According to DFT (LDA), Ti4C3Bi (P6_3/mmc, #194) has a near-Fermi-level density of states (DOS, window half-width ≈ 0.4 eV) of 0.486 states/eV per atom.

At the optB88-vdW level, iron replacing cobalt (site 3 of 3) in RuCo6 (R-3m, #166) (16.7% Fe doping) shows a near-Fermi-level density of states (DOS, window half-width ≈ 0.4 eV) of 1.377 states/eV per atom, a spin polarization P close to the Fermi level of -30.88 %, a total spin moment per cell of 9.511 μB and a maximum site-projected spin moment of 2.354 μB.